Task: estimate the AM05 result for NaGaH4 (sodium gallium hydride) (P42/nmc).
Answer: calculated band-gap energy 4.11 eV

Task: estimate the PBE result for a sheet of Fe2PCl (on the lattice of Fe2AsCl).
Answer: magnetic moment per atom 1.28 μ_B/atom

Task: estimate the PBE result for SnCSi2O8 (C2) (at 6 GPa).
Answer: calculated band-gap energy 3.02 eV

Task: estimate the PET-OMat-S (machine-learned potential) result for Ir3Cu3Al2 (R-3m) (remark: without LO-TO splitting).
Answer: highest-frequency Γ mode without LO–TO splitting 318 cm-1

Task: estimate the r2SCAN result for CoFe (R-3m) (remark: doubtful: it includes the strain energy of another functional's geometry).
Answer: ΔHf 0.03 eV atom⁻¹

Task: estimate the PBEsol result for LuNbO4 (P-4m2) (remark: doubtful).
Answer: electron band mass 0.58 mₑ

Task: estimate the MS2 result for CoPt2NiSi4 (cobalt platinum nickel silicide) (Pm) (in the CoPt2NiGe4 lattice).
Answer: calculated band-gap energy 0.00 eV

Task: estimate the r2SCAN result for V2Se5 (vanadium selenide) (I4/mmm) (at 4 GPa).
Answer: lattice parameter along the a axis 6.416 angstrom, c-axis length 10.64 angstrom, crystallographic density Dx 3.767 g/cm3, average nearest-neighbor distance ⟨dNN⟩ 2.265 angstrom, shortest V–neighbor distance in the first coordination shell 2.199 angstrom and longest center-to-vertex distance in the V coordination polyhedron 2.315 angstrom

Task: estimate the PBEsol result for LiAgP2S6 (C2) (-1.5% biaxial strain in the (010) plane, other dimensions held) (remark: doubtful).
Answer: directionally averaged hole effective mass (harmonic mean) 0.931 mₑ

Task: estimate the PET-MAD-S 1.6 (machine-learned potential) result for Ge2TeSe (P4/mmm) (remark: doubtful: it includes the strain energy of another functional's geometry).
Answer: ΔHf -0.05 eV atom⁻¹

Task: estimate the SevenNet-l3i5 (machine-learned potential) result for YSc2N3 (Immm) (+1% uniaxial strain along [100]).
Answer: volume 12.8 Å3/atom

Task: estimate the r2SCAN result for ScTaO4 (scandium tantalum oxide) (Cmc21) (at 12 GPa).
Answer: calculated band-gap energy 4.28 eV

Task: estimate the PET-OMAD-S+D3(BJ) (machine-learned potential) result for Cd4Zn3S7 (cadmium zinc sulfide) (Imm2).
Answer: ΔHf -0.74 eV atom⁻¹

Q: What does PBEsol give for NiIn2SnO6 (P-6m2) (+2.4% biaxial strain in the (0001) plane)?
A: The lattice parameter along the a axis is 3.588 angstrom, the c-axis length is 11.35 angstrom, the crystallographic density Dx is 6.601 g/cm3, the average nearest-neighbor distance ⟨dNN⟩ is 2.008 angstrom, the shortest In–neighbor distance in the first coordination shell is 2.175 angstrom and the longest center-to-vertex distance in the In coordination polyhedron is 2.495 angstrom.

Q: What does rev-vdW-DF2 give for TaN (tantalum nitride) (P63/mmc)?
A: The ΔHf is -1.25 eV atom⁻¹.
Measurements on TaN (phase not stated) find a formation enthalpy of -58.2 kcal/mol, or -1.26 eV/atom (298 K).

Task: estimate the PET-OMat-S (machine-learned potential) result for CoSc2SiN4 (P-6m2).
Answer: ΔHf -0.79 eV atom⁻¹

Task: estimate the PBE+D3(BJ) result for Hf2ZrS6 (hafnium zirconium sulfide) (P-3m1) (+1.5% [1-100] uniaxial strain).
Answer: energy relative to the unstrained structure 2.021 meV/atom and longitudinal stress in uniaxial tension (+) or compression (−) 1.980 GPa

Q: What does MACE-MPA-0+D3(BJ) (machine-learned potential) give for brucite MgH2O2 (P-3m1) (applied [0001]–[1-100] shear of +2.25%)?
A: The frequency of the lowest Γ-point optical mode (negative values denote imaginary frequencies) is 279.7 cm-1.

Q: What does PET-OMat-S (machine-learned potential) give for MoFe2Al (I4/mmm)?
A: The ΔHf is -0.19 eV atom⁻¹.

Task: estimate the PBE+D3(BJ) result for ScGaBAs3 (P63mc) (in the GaAlBAs3 lattice).
Answer: electronic DOS in a window of about ±0.4 eV centered on the Fermi energy 0.480 states/eV per atom

Task: estimate the PBEsol result for TiGaSb (titanium gallium antimonide) (Fdd2) (applied [001]–[010] shear of +1.5%).
Answer: electronic DOS in a window of about ±0.2 eV centered on the Fermi energy 0.388 states/eV per atom, energy relative to the unstrained structure 0.650 meV/atom and shear component of the stress tensor 0.768 GPa

Task: estimate the PBEsol result for Li4CuAsF3 (P6/mmm) (+0.75% uniaxial strain along [0001]).
Answer: lattice parameter along the a axis 5.155 angstrom, c-axis length 4.954 angstrom, crystallographic density Dx 3.251 g/cm3, average nearest-neighbor distance ⟨dNN⟩ 1.990 angstrom, shortest Li–neighbor distance in the first coordination shell 1.851 angstrom and longest center-to-vertex distance in the Li coordination polyhedron 1.851 angstrom

Q: What does PBE give for CrN (P-6m2) (-1.2% biaxial strain in the (11-20) plane)?
A: The lattice parameter along the a axis is 2.661 angstrom, the c-axis length is 2.565 angstrom, the crystallographic density Dx is 6.907 g/cm3, the average nearest-neighbor distance ⟨dNN⟩ is 1.998 angstrom, the shortest Cr–neighbor distance in the first coordination shell is 1.998 angstrom and the longest center-to-vertex distance in the Cr coordination polyhedron is 2.011 angstrom.
Measurements on unstrained CrN (B1, Fm-3m) find a density of 6.1 g/cm³ (X-ray density).

Q: What does PBE give for 4H-SiC?
A: The directionally averaged hole effective mass (harmonic mean) is 0.639 mₑ.
Experiment gives it a hole mass of 1 m_e (4H, 300 K).